At the TASK on r2SCAN geometries level, arsenic-doped Si3Ge (P-4m2) containing 3.8×10²⁰ cm⁻³ of substitutional As_Ge (3.12% of that sublattice) (atomically ordered alloy, neutral dopants on a regular lattice, r2SCAN cell of the dopant-free crystal, SOC off) (remark: not checked against measurements; the sampled k-points may miss some valleys) shows an EF relative to the CB edge (undoped host, equal number of excess electrons, jellium countercharge) of 0.350 eV.
According to r2SCAN meta-GGA, O-substituted GaN (P63mc, N-site dopant fraction 2.78%, dopant concentration 1.2×10²¹ cm⁻³) (periodic dopants in the neutral charge state, lattice vectors of the r2SCAN-relaxed undoped host, spin-orbit effects omitted) (remark: not checked against measurements) has an EF relative to the CB edge (undoped host, equal number of excess electrons, jellium countercharge) of 1.343 eV.
At the TASK on r2SCAN geometries level, Hf-doped InGaZnO4 (R3m, 25% of Ga sites substituted, 3.1×10²¹ cm⁻³) (crystalline, Ga and Zn in distinct layers, ordered neutral dopants, lattice constants fixed at pristine r2SCAN values, SOC neglected) (remark: not checked against measurements; the Fermi level is uncertain) shows a height of the Fermi level above the conduction band bottom of 1.860 eV.
According to LAK on r2SCAN geometries, InGaZnO4 (R3m) with Lu on 25% of the Zn sites (3.1×10²¹ cm⁻³) (crystal with Ga and Zn in separate layers, periodic array of neutral dopants, at the undoped r2SCAN lattice, no spin-orbit coupling) (remark: not checked against measurements) has an electron Fermi energy (EF − Ec) from the unperturbed host band structure at the same carrier concentration of 1.952 eV and a rigid-band density of states at the Fermi level of the undoped host at the same electron concentration of 3.4e+21 per eV per cm³.
According to LAK on r2SCAN geometries, the Fd-3m silicon host with tellurium impurities at 3.12% occupancy of the Si site (1.5×10²¹ cm⁻³) (periodic dopants in the neutral charge state, lattice vectors of the r2SCAN-relaxed undoped host, spin-orbit effects omitted) (remark: not checked against measurements) has an EF relative to the CB edge (undoped host, equal number of excess electrons, jellium countercharge) of 0.508 eV.
According to LAK on r2SCAN geometries, Cl-substituted In2O3 (Ia-3, 4.17% of the O sublattice, dopant concentration 1.9×10²¹ cm⁻³) (periodic dopants in the neutral charge state, lattice vectors of the r2SCAN-relaxed undoped host, spin-orbit effects omitted) (remark: not checked against measurements) has an electron Fermi energy (EF − Ec) from the unperturbed host band structure at the same carrier concentration of 1.654 eV and a rigid-band density of states at the Fermi level of the undoped host at the same electron concentration of 2.4e+21 per eV per cm³.
At the LAK on r2SCAN+rVV10 geometries level, 2H-MoSe2:Re (P63/mmc, [Re] = 3.2×10²⁰ cm⁻³, 2% of Mo sites) (periodically doped bulk layered solid, neutral dopants, cell held at the pristine r2SCAN+rVV10 size and shape, no spin-orbit interaction) (remark: not checked against measurements; the sampled k-points may miss some valleys) shows an EF relative to the CB edge (undoped host, equal number of excess electrons, jellium countercharge) of 0.082 eV.
According to r2SCAN meta-GGA, In-doped ZnO (P63mc, 2.08% of Zn sites substituted, 8.8×10²⁰ cm⁻³) (periodic dopants in the neutral charge state, lattice vectors of the r2SCAN-relaxed undoped host, spin-orbit effects omitted) (remark: not checked against measurements) has an electron Fermi energy (EF − Ec) from the unperturbed host band structure at the same carrier concentration of 1.060 eV and a rigid-band density of states at the Fermi level of the undoped host at the same electron concentration of 1.7e+21 per eV per cm³.
At the HSE06 on r2SCAN geometries level, InGaZnO4 (R3m) with Zr on 11.1% of the Ga sites (1.4×10²¹ cm⁻³) (crystal with Ga and Zn in separate layers, periodic array of neutral dopants, at the undoped r2SCAN lattice, no spin-orbit coupling) (remark: not checked against measurements) shows an EF relative to the CB edge (undoped host, equal number of excess electrons, jellium countercharge) of 1.374 eV.
According to r2SCAN meta-GGA, Zr-substituted ZnO (P63mc, Zn-site dopant fraction 6.25%, dopant concentration 2.6×10²¹ cm⁻³) (periodic dopants in the neutral charge state, lattice vectors of the r2SCAN-relaxed undoped host, spin-orbit effects omitted) (remark: not checked against measurements) has an EF relative to the CB edge (undoped host, equal number of excess electrons, jellium countercharge) of 2.436 eV.
According to TASK on r2SCAN geometries, the Fd-3m germanium host with phosphorus impurities at 3.12% occupancy of the Ge site (1.4×10²¹ cm⁻³) (periodic charge-neutral doping, pristine r2SCAN lattice constants, SOC not included, using the L-valley conduction band edge) (remark: not checked against measurements) has an electron Fermi energy (EF − Ec) from the unperturbed host band structure at the same carrier concentration of 0.564 eV and a rigid-band density of states at the Fermi level of the undoped host at the same electron concentration of 6.5e+21 per eV per cm³.
At the LAK on r2SCAN geometries level, P-site-doped InP (F-43m) with 3.1×10²⁰ Te atoms per cm³ (1.56% of that sublattice) (non-SOC calculation, ordered array of charge-neutral dopants, undoped r2SCAN+rVV10 cell parameters) (remark: not checked against measurements; the sampled k-points may miss some valleys) shows a height of the Fermi level above the conduction band bottom of 0.720 eV.
According to r2SCAN meta-GGA, As-site-doped InAs (F-43m) with 5.6×10²⁰ S atoms per cm³ (3.12% of that sublattice) (non-SOC calculation, ordered array of charge-neutral dopants, undoped r2SCAN+rVV10 cell parameters) (remark: not checked against measurements) has an electron Fermi energy (EF − Ec) from the unperturbed host band structure at the same carrier concentration of 1.313 eV and a rigid-band density of states at the Fermi level of the undoped host at the same electron concentration of 3.1e+21 per eV per cm³.
According to r2SCAN meta-GGA, InGaZnO4 (R3m) with Zr on 6.25% of the Ga sites (7.7×10²⁰ cm⁻³) (crystal with Ga and Zn in separate layers, periodic array of neutral dopants, at the undoped r2SCAN lattice, no spin-orbit coupling) (remark: not checked against measurements) has a height of the Fermi level above the conduction band bottom of 0.970 eV.
According to r2SCAN meta-GGA, monoclinic β-Ga2O3 (C2/m) with 4.17% of the Ga atoms replaced by Ge (1.6×10²¹ cm⁻³) (uncharged dopants in a regular array, each next to 4 oxygen atoms, r2SCAN lattice as before doping, mirror-only site symmetry, SOC ignored) (remark: not checked against measurements; another form is close in energy, and other methods may prefer it) has a height of the Fermi level above the conduction band bottom of 1.338 eV.